compound; space group; experimental value; method; remark; result
Fm-3m Al(100) on P4/nmm BiOCl(001); -; -; r2SCAN+rVV10; -; "shortest distance across 3.15 Å; interface dipole -0.394 eV"
B2 TiTc (100) contact on 6H silicon carbide (10-10); -; -; r2SCAN+rVV10 with HSE06 band edges; this method failed a lab check: a barrier's change between two metals on one substrate; "electron barrier 1.41 eV; hole barrier 1.50 eV"
film of BeTa on hafnium oxide; -; -; r2SCAN with HSE06 band edges; "a learned potential made the glass; doubtful"; hole barrier 4.19 eV
tetragonal pentatungsten trisilicide (110)/mullite-type Bi2Al4O9 (100), coincidence cell 2; -; -; r2SCAN+rVV10; -; "shortest distance across 1.73 Å; interface dipole 2.09 eV"
tetragonal molybdenum disilicide (101)/hexagonal LaCu2 (10-11); -; -; r2SCAN+rVV10; -; "work of separation 2.80 J/m²; shortest distance across 2.30 Å; contact potential 1.96 eV"
fcc gold (110) contact on cubic silver hexafluoroantimonate (110); -; -; r2SCAN+rVV10 with HSE06 band edges; this method failed a lab check: a barrier's change between two metals on one substrate; "electron barrier 2.26 eV; hole barrier 1.07 eV"
cubic PdCu3 (110)/cubic titanium carbide (100); -; -; r2SCAN+rVV10; -; "work of separation 2.57 J/m²; shortest distance across 1.93 Å; contact potential -0.176 eV"
orthorhombic LiC (011)/cubic lithium chloride (100); -; -; r2SCAN+rVV10; -; "work of separation 0.505 J/m²; shortest distance across 2.32 Å; interface dipole -0.408 eV"
monoclinic CaGa4O7 (100)/orthorhombic silicon diselenide (110); -; -; r2SCAN+rVV10; -; "work of separation 0.311 J/m²; shortest distance across 3.01 Å; interface dipole 0.489 eV"
fcc aluminum (100)/monoclinic lithium orthotantalate (001); -; -; r2SCAN+rVV10; -; "shortest distance across 1.82 Å; interface dipole 1.20 eV"
film of RhTi on hafnium oxide; -; -; r²SCAN; "a learned potential made the glass; this method failed a lab check: effective work function on HfO₂"; effective work function 3.80 eV
Fm-3m Al(111) on Fd-3m Bi2Ru2O7(111); -; -; r2SCAN+rVV10; -; "work of separation 3.37 J/m²; shortest distance across 1.84 Å"
potassium bromide (001) with a silver (001) overlayer; -; Ag on KBr: Schottky barrier for electrons 4.3 eV (single crystal, internal photoemission threshold); r2SCAN+rVV10 with HSE06 band edges; -; electron barrier 2.12 eV
tetragonal K2HgO2 (001)/cubic SiGe (110); -; -; r2SCAN+rVV10; -; "work of separation 0.279 J/m²; shortest distance across 3.60 Å; interface dipole -2.13 eV"
gallium germanium telluride/GeBi2Te4 heterobilayer; -; -; r2SCAN+rVV10 with HSE06 band edges; this method failed a lab check: barrier for holes; hole barrier from the lower sheet into the upper 0.0220 eV
rhombohedral alumina (01-12) on top of hexagonal aluminum nitride (10-10); -; -; r2SCAN+rVV10 with HSE06 band edges; -; "valence offset (film less substrate) -1.45 eV; conduction offset (film less substrate) 1.10 eV"
tetragonal trinickel phosphide (100)/fcc gold (100), coincidence cell 4; -; -; r2SCAN+rVV10; -; "work of separation 2.57 J/m²; shortest distance across 2.47 Å; contact potential -0.289 eV"
I4/mcm W5Si3(100) on R-3c AlF3(01-12); -; -; r2SCAN+rVV10 with HSE06 band edges; this method failed a lab check: a barrier's change between two metals on one substrate; "electron barrier 3.00 eV; hole barrier 7.74 eV"
body-centered tetragonal indium (101)/γ′-Cu3Al (001); -; -; r2SCAN+rVV10; -; "work of separation 1.84 J/m²; shortest distance across 2.56 Å; contact potential -0.826 eV"
thortveitite-type Ca2As2O7; -; -; an estimate of the branch point (r2SCAN); -; height of the branch point above the valence-band top 3.20 eV
bilayer of Bi4Te3Se3; -; -; r2SCAN+rVV10; -; "normal stiffness 34.0 GPa/nm; shear stiffness 15.6 GPa/nm; gap between the layers' outermost nuclei 2.94 Å"
InxGa1−xSb (x = 0.3125)/InxAl1−xSb (x = 0.375) heterojunction on GaSb(001); -; -; HSE06 + SOC; -; "electron barrier from the first layer into the second 0.566 eV; hole barrier from the first layer into the second 0.262 eV; calculated first layer's gap 0.351 eV; calculated second layer's gap 1.18 eV"
Zn5Se4S; R3m; -; r²SCAN; -; formation energy -0.9 eV/atom
fluorite calcium fluoride (111) on top of hexagonal lanthanum bromide (10-10); -; -; r2SCAN+rVV10 with HSE06 band edges; -; "valence offset (film less substrate) -1.74 eV; conduction offset (film less substrate) 3.35 eV"